low-density a-InGaZnO$_{4}$ (ρ = 4.75 g/cm³), O atom (bonded to 3 In and 1 Ga at 1.94 to 2.24 Å), defect-free, quenched sample 5 | r2SCAN meta-GGA (remark: such values missed their lab check; a learned potential made the glass; the sign means little, as η is near 1) | oxygen-17 quadrupolar coupling C_Q 2.33 MHz | asymmetry parameter of the nuclear quadrupole interaction 0.90